{"compound": "Cd4Hg2S3Te3", "space_group": "P1, No. 1", "system": "neutral tellurium antisite on the cadmium site (Te_Cd) (site 2 of 4), 24-atom cell, from the pure elements", "method": "DFT-PBEsol", "formation energy [eV]": 2.4}
{"compound": "CsCl2", "space_group": "I4/mmm", "system": "neutral H interstitial, 30-atom cell, Cl-rich", "method": "DFT-r2SCAN", "formation energy [eV]": 2.3}
{"compound": "Ta3W2Fe", "space_group": "P4/mmm, No. 123", "system": "neutral vacant tungsten site (Va_W), 24-atom cell, from the pure elements", "method": "BLYP", "remark": "doubtful: it includes the strain energy of another functional's geometry", "formation energy [eV]": 2.0}
{"compound": "Zn8S3Se4Te", "space_group": "Pm, No. 6", "system": "neutral selenium self-interstitial (Se_i), 32-atom cell, from the pure elements", "method": "DFT-HSE06", "remark": "doubtful: it includes the strain energy of another functional's geometry", "formation energy [eV]": 2.6}
{"compound": "Mg2Ag3In", "space_group": "Cmmm, No. 65", "system": "neutral carbon at an interstitial site (C_i), 36-atom cell, from the pure elements", "method": "DFT-PBEsol", "formation energy [eV]": 3.5}
{"compound": "Cu7Zn2", "space_group": "P-62m, No. 189", "system": "neutral vacant copper site (Va_Cu) (12-fold site), 27-atom cell, Zn-rich", "method": "PBEsol+D3(BJ)", "remark": "doubtful: it includes the strain energy of another functional's geometry", "formation energy [eV]": 1.4}
{"compound": "CdIn2SiAs4", "space_group": "I-42m", "system": "neutral In-on-Si antisite, 32-atom cell, from the pure elements", "method": "DFT (LDA)", "remark": "doubtful: it includes the strain energy of another functional's geometry", "formation energy [eV]": 0.4}
{"compound": "Hf2TiTaN", "space_group": "P4/mmm, No. 123", "system": "neutral tantalum antisite on the titanium site (Ta_Ti), 30-atom cell, from the pure elements", "method": "DFT-HSE06", "remark": "doubtful: it includes the strain energy of another functional's geometry", "formation energy [eV]": 0.4}
{"compound": "Cd5Zn3S7Se", "space_group": "P3m1, No. 156", "system": "neutral vacant sulfur site (Va_S) (site 6 of 7), 48-atom cell, from the pure elements", "method": "DFT-r2SCAN", "formation energy [eV]": 2.8}
{"compound": "Sr2Pt3Sn", "space_group": "R-3m, No. 166", "system": "neutral hydrogen at an interstitial site (H_i), 24-atom cell, from the pure elements", "method": "DFT (LDA)", "remark": "doubtful: it includes the strain energy of another functional's geometry", "formation energy [eV]": -0.4}
{"compound": "Cd4Hg2Se5Te", "space_group": "P3m1, No. 156", "system": "neutral vacant mercury site (Va_Hg) (site 1 of 2), 48-atom cell, from the pure elements", "method": "DFT-r2SCAN", "remark": "doubtful", "formation energy [eV]": 2.1}
{"compound": "Cd6Se5Te", "space_group": "Pmm2, No. 25", "system": "neutral oxygen at an interstitial site (O_i), 24-atom cell, from the pure elements", "method": "LAK", "remark": "doubtful: it includes the strain energy of another functional's geometry", "formation energy [eV]": -0.1}
{"compound": "Ba2Pt3PdGe4", "space_group": "P-4m2, No. 115", "system": "neutral vacant platinum site (Va_Pt) (4-fold site), 30-atom cell, from the pure elements", "method": "DFT-HSE06", "remark": "doubtful: it includes the strain energy of another functional's geometry", "formation energy [eV]": 1.9}
{"compound": "UCoGa5", "space_group": "P4/mmm, No. 123", "system": "neutral cobalt self-interstitial (Co_i), 28-atom cell, from the pure elements", "method": "DFT-r2SCAN", "remark": "doubtful", "formation energy [eV]": -0.5}
{"compound": "InCuGa2O4", "space_group": "C2/m, No. 12", "system": "neutral vacant indium site (Va_In), 32-atom cell, from the pure elements", "method": "DFT-PBEsol", "formation energy [eV]": 0.5}
{"compound": "HfTi2VN4", "space_group": "P4mm, No. 99", "system": "neutral vacant nitrogen site (Va_N) (next to 1 Hf, 1 Ti and 4 V), 32-atom cell, from the pure elements", "method": "MACE-MPA-0 (machine-learned potential)", "formation energy [eV]": 2.2}